First-principles data

- atomic F adsorbed on the clean AlN(10-10) surface, coverage of 1.08 nm⁻²: RPBE-D3//r2SCAN+rVV10 (remark: not checked against measurements) Ead (negative values indicate attraction to the surface) -4.51 eV, binding energy relative to ½ F2 (negative = more stable than ½ F2) -3.53 eV
- 1,5-cyclooctadiene adsorbed on bare Cu(111), molecular adsorption, coverage 1.14 nm⁻²: rev-vdW-DF2 (remark: the same calculation in r2SCAN+rVV10 missed its lab check) Ead (negative values indicate attraction to the surface) -0.71 eV
- atomic H adsorbed on the clean ZrN(100) surface, coverage of 0.73 nm⁻²: vdW-DF2 (remark: the same calculation in r2SCAN+rVV10 missed its lab check) Ead (negative values indicate attraction to the surface) -2.79 eV, binding energy relative to ½ H2 (negative = more stable than ½ H2) -0.35 eV
- C2H4 adsorbed on Al-terminated θ-CuAl2(001) precovered with 4.1 C2H5 per nm², 1.46 nm² cell: rev-vdW-DF2 (remark: this method missed its lab check on clean surfaces; the surface itself rearranges) adsorption energy, with more negative values meaning stronger binding -1.09 eV, adsorption energy relative to that on the clean surface (positive = destabilized) 0.10 eV